Calculated properties

[HSE06] Al3Ni2Rh (space group P-3m1): cell volume per atom = 12 Å³/atom
[HSE06] Cd4Hg2S3Se3 (space group P3m1): mass density = 5.989 g cm⁻³, average nearest-neighbor distance ⟨dNN⟩ = 2.585 Å, lattice constant a = 4.262 Å, c lattice constant = 20.87 Å, mean distance between the cadmium site and the 4 closest atoms = 2.611 Å
[PBEsol] Zn4SSe3 (space group P-4m2) (remark: without LO-TO splitting): highest phonon wavenumber at q = 0 (without LO–TO splitting) = 298 cm⁻¹
[HSE12s] GaLiGe (space group F-43m): computed lowest direct band-gap energy E_dir = 0.798 eV
[SevenNet-0 (machine-learned potential)] GaNi2Nb (space group P4/mmm): lowest optical phonon frequency at Γ (imaginary shown as negative) = 119.5 cm⁻¹
[PET-OMat-S (machine-learned potential)] Pd2Ta (space group Immm), +3.6% biaxial strain in the (001) plane, other dimensions held (remark: without LO-TO splitting): highest phonon wavenumber at q = 0 (without LO–TO splitting) = 179 cm⁻¹
[HSE06] KSe (space group P-6m2), on the lattice of RbSe: computed lowest direct band-gap energy E_dir = 2.132 eV
[SevenNet-l3i5 (machine-learned potential)] Al4Pt5W (space group P4/mmm) (remark: without LO-TO splitting): highest phonon wavenumber at q = 0 (without LO–TO splitting) = 323 cm⁻¹
[r2SCAN] PbHgMg2 (space group Fm-3m): formation energy per atom = -0.1 eV/atom
[LDA] ZrGeO4 (space group Cmmm): computed lowest direct band-gap energy E_dir = 1.238 eV
[HSE06] PbTi2Zr2Sb (space group I4mm): computed electronic band gap = 0.0 eV
[PET-OMat-S (machine-learned potential)] AlCo2Cr (space group Fm-3m), +2% biaxial strain in the (001) plane: cell volume per atom = 12 Å³/atom